First-principles data

* Ge8Se7S [P-1, triclinic]: Boltzmann equation in r²SCAN+rVV10 κL anisotropy (max/min) at 300 K from the r²SCAN phonon BTE 4.47, 300 K lattice thermal conductivity (LTC) in the lowest-κ direction from r2SCAN Boltzmann transport calculations 1.49 W/(m·K), mean phonon Γ/ω at 300 K (r2SCAN BTE) 0.90 %, average lattice thermal conductivity at 300 K from the Boltzmann transport equation with r2SCAN 3.72 W/(m·K)
* Hg3Tl3S [P21/m, monoclinic]: DFT-r2SCAN formation enthalpy -0.17 eV/atom